According to PBEsol, ordered TlAl$_{0.5}$In$_{0.5}$Se$_{2}$(1 0 0) surface [I$\bar{4}$2m] (slab thickness = 4.0 Å) has a γ$_{surf}$ of 0.23 J/m2.
At the MACE-MPA-0 (machine-learned potential) level, Tl$_{3}$Cl$_{2}$I(11$\bar{2}$0) surface [P$\bar{6}$m2] (slab thickness = 4.6 Å) shows a γ$_{surf}$ of 0.08 J/m2.
At the PBE+D3(BJ) level, the (010) surface of KNO3 phase IV [Pnma] (5.3 Å film) (remark: doubtful: it includes the strain energy of another functional's geometry) shows a γ$_{surf}$ of 0.34 J/m2.
According to PBEsol, AuIn$_{4}$(1 1 0) surface [Ccce] (slab thickness = 5.7 Å) (remark: doubtful: it includes the strain energy of another functional's geometry) has a γ$_{surf}$ of 0.61 J/m2.